Calculated properties

When a Sb-on-Sn substitution (Sb_Sn) (site 4 of 4) in monoclinic Ag₉Cu₃Sn₄ in Pm (1 in 8) is calculated with DFT (PBEsol), the DOS within ~0.4 eV of EF is 0.280 states/eV per atom.

When Ag substituting for Si in Co3Si in P63/mmc (1 in 6) is calculated with AM05 (remark: doubtful: the cells may be in different spin or electronic states, so their differences needn't come from the stated change), the DOS within ~0.4 eV of EF is 1.328 states/eV per atom.

We ran DFT (PBEsol) on tetragonal Sb₂Ga₂O₄SeS in I4mm and found that its static k value is 81.

We ran r²SCAN+rVV10 on Pb substituting for Ag in AgCo2GaF8 in Cmmm (1 in 4) (remark: not the ground state) and found that its M_tot per cell is 23 μ_B and its maximum atom-resolved spin moment is 2.594 μ_B.

We ran SevenNet-l3i5 (machine-learned potential) on Zn3TeSe2 in I212121 and found that its volume per atom is 23 Å³ per atom.

We ran DFT (PBEsol) on the (001) facet of orthorhombic PuPt in Cmcm (17.0 Å film) and found that its work function is 3.4 eV.

We ran r2SCAN meta-GGA on a film, in (100) orientation, of PdAu₄In (about 9 Å thick (on the ordered crystal's own axes), with Ag for the outermost Au) (remark: doubtful) and found that its DOS within ~0.2 eV of EF is 0.457 states/eV per atom.

When a neutral Al-on-Cr antisite defect (Al_Cr) in rhombohedral Nb₂Cr₃Al in R3̄m (24-atom cell) is calculated with r2SCAN meta-GGA, the DOS within ~0.4 eV of EF is 0.679 states/eV per atom.

We ran r2SCAN meta-GGA on Na substituting for Sr (9-fold site) in Sr5Ag2In in Fmmm (1 in 20) and found that its ΔE_sub is 0.5 eV.

When LaIrAl2 in R3m is calculated with vdW-DF (remark: doubtful: it includes the strain energy of another functional's geometry), the formation energy from the elements is -0.8 eV per atom.

When the (110) facet of tetragonal Ru₂Co₃Al₅ in P4/mmm (8.2 Å film) is calculated with mTASK, the DOS within ~0.2 eV of EF is 0.527 states/eV per atom.

When a Cd-on-Ca substitution (Cd_Ca) in cubic Ca₃TlN in Pm3̄m (1 in 24) is calculated with HSE06 hybrid DFT (remark: doubtful), the ΔE_sub is 1.3 eV.

We ran r²SCAN+rVV10 on a Cr-on-Mo substitution (Cr_Mo) in trigonal MoN in P3m1 (1 in 18) and found that its ΔE_sub is -0.5 eV.

We ran rVV10 on a Te-on-S substitution (Te_S) in monoclinic InSbS in C2/m (1 in 12) and found that its ΔE_sub is 0.7 eV.

When a neutral Mg-on-Sc antisite defect (Mg_Sc) (13-fold site) in tetragonal Mg₃Sc₄Cu in P4/mmm (32-atom cell) is calculated with HSE06 hybrid DFT, the DOS within ~0.4 eV of EF is 0.640 states/eV per atom.

We ran r²SCAN+D3(BJ)-ATM on a neutral Ba vacancy in BaCa2P2 in P-3m1 (45-atom cell) and found that its M_tot per cell is 1.999 μ_B and its maximum atom-resolved spin moment is 0.180 μ_B.